CrZrCN [Cm] | DFT (PBE) | density of states within about 0.4 eV of the Fermi level: 0.216 states/eV per atom | largest spin moment on one atom: 2.008 μB
Co4NiSi10 [R-3m], -3% biaxial strain in the (10-10) plane | DFT (PBE) | density of states within about 0.4 eV of the Fermi level: 0.283 states/eV per atom | energy relative to the unstrained cell: 22.84 meV/atom | mean in-plane stress, positive in tension: -9.780 GPa
ordered Mo0.5W0.5O2 [Pc], on the lattice of HfWO4 | r2SCAN meta-GGA | density of states within about 0.4 eV of the Fermi level: 0.642 states/eV per atom
HfZrSi2 [Pmm2] | AM05 | density of states within about 0.4 eV of the Fermi level: 0.403 states/eV per atom
ordered Ni2Ge0.75Si0.25 [Pmm2] | LAK | density of states within about 0.4 eV of the Fermi level: 0.530 states/eV per atom
TiCoSi [Pnma] | DFT (PBE) | density of states within about 0.4 eV of the Fermi level: 0.784 states/eV per atom
Ga3Al3N4P2 [Cm], -2.4% biaxial strain in the (001) plane | rev-vdW-DF2 | density of states within about 0.4 eV of the Fermi level: 0.042 states/eV per atom
Zr5Ge3 [P63/mcm], +3% uniaxial strain along [0001] | r2SCAN meta-GGA | density of states within about 0.4 eV of the Fermi level: 0.501 states/eV per atom
V2WMoS8 [P-6m2], -1.5% biaxial strain in the (0001) plane | RPBE | density of states within about 0.4 eV of the Fermi level: 0.287 states/eV per atom | spin polarisation near the Fermi level: -16.11 % | largest spin moment on one atom: 0.668 μB
WMo2ReS8 [P3m1], +2.4% biaxial strain in the (0001) plane | PBE+D3(BJ) (remark: doubtful) | density of states within about 0.4 eV of the Fermi level: 0.256 states/eV per atom | spin polarisation near the Fermi level: 19.33 %
NbW2MoS8 [P-6m2] | GFN1-xTB (tight binding) | density of states within about 0.4 eV of the Fermi level: 0.241 states/eV per atom | shear modulus (Hill average): 27.11 GPa | Young's modulus (Hill average): 70.45 GPa | elastic constant C11: 167.4 GPa | elastic constant C12: 40.39 GPa | elastic constant C13: 14.12 GPa
Na9Ga4 [Cmcm] | DFT-LDA | density of states within about 0.4 eV of the Fermi level: 0.405 states/eV per atom
W3N8 [Cmmm], -0.5% biaxial strain in the (100) plane | rev-vdW-DF2 | density of states within about 0.4 eV of the Fermi level: 0.737 states/eV per atom
WN [P63mc], +1% uniaxial strain along [0001] | DFT (PBEsol) | density of states within about 0.4 eV of the Fermi level: 0.402 states/eV per atom | energy relative to the unstrained cell: 1.700 meV/atom | uniaxial stress, positive in tension: 5.882 GPa
Ti6AlSiC4 [P-6m2], +1% biaxial strain in the (0001) plane | DFT (PBEsol) | density of states within about 0.4 eV of the Fermi level: 0.303 states/eV per atom | energy relative to the unstrained cell: 2.896 meV/atom | mean in-plane stress, positive in tension: 4.033 GPa
H2InFeSe4 [Pm] | DFT-LDA | density of states within about 0.4 eV of the Fermi level: 0.422 states/eV per atom
RbC8 [Fddd], at 8 GPa | PBE+D3(BJ) (remark: doubtful) | density of states within about 0.4 eV of the Fermi level: 0.168 states/eV per atom
HfNb3O8 [C2/m] | LDA (VWN) | density of states within about 0.4 eV of the Fermi level: 0.526 states/eV per atom
Ti8Al2C3N3 [P-3m1], on the lattice of Hf8Al2C3N3 | DFT (PBE) (remark: doubtful: the average over energy may be far from the value at the Fermi level itself, and can even change the other way) | density of states within about 0.4 eV of the Fermi level: 0.493 states/eV per atom
TiTaW2Co12 [Amm2], +1.5% biaxial strain in the (001) plane | DFT (PBEsol) | density of states within about 0.4 eV of the Fermi level: 1.003 states/eV per atom | mean in-plane stress, positive in tension: 8.255 GPa
ordered ZrGe0.25Si1.75 [C2] | revTPSS | density of states within about 0.4 eV of the Fermi level: 0.328 states/eV per atom
ZnCu2O3 [P4/nmm] | vdW-DF2 (remark: doubtful) | density of states within about 0.4 eV of the Fermi level: 0.373 states/eV per atom
TiNbVN3 [P-6m2], P-6m2 order with 14% unlike pairs | DFT (PBEsol) | density of states within about 0.4 eV of the Fermi level: 0.466 states/eV per atom
ordered Ta1.5Nb0.5Se5 [P4mm] | DFT (PBE) | density of states within about 0.4 eV of the Fermi level: 0.521 states/eV per atom
K3W4O12 [Im-3m] | DFT (PBEsol) | density of states within about 0.4 eV of the Fermi level: 0.174 states/eV per atom | shear modulus (Hill average): 135.4 GPa | Young's modulus (Hill average): 339.1 GPa | elastic constant C11: 520.9 GPa | elastic constant C12: 81.84 GPa | elastic constant C44: 96.93 GPa
TiHf2NbO8 [Cmm2], +4.5% shear strain between [001] and [100] | vdW-DF2 (remark: doubtful) | density of states within about 0.4 eV of the Fermi level: 0.318 states/eV per atom | spin polarisation near the Fermi level: 55.77 %
In2B4N3P3 [Cm] | r2SCAN meta-GGA | density of states within about 0.4 eV of the Fermi level: 0.161 states/eV per atom
Sn5Ge2Si5 [P3m1] | DFT (PBE) | density of states within about 0.4 eV of the Fermi level: 0.168 states/eV per atom
W2Ti2S3Se5 [P3m1] | DFT-LDA | density of states within about 0.4 eV of the Fermi level: 0.309 states/eV per atom
W3NbS8 [P-6m2], +3% biaxial strain in the (0001) plane | PBE+D3(BJ) (remark: doubtful) | density of states within about 0.4 eV of the Fermi level: 0.191 states/eV per atom
Nd2V2O7 [Fd-3m] | DFT (PBEsol) | density of states within about 0.4 eV of the Fermi level: 1.349 states/eV per atom | spin polarisation near the Fermi level: 98.84 % | largest spin moment on one atom: 2.858 μB
Hf2TiVS8 [Pm] | DFT (PBE) | density of states within about 0.4 eV of the Fermi level: 0.293 states/eV per atom | spin polarisation near the Fermi level: 78.16 % | largest spin moment on one atom: 1.012 μB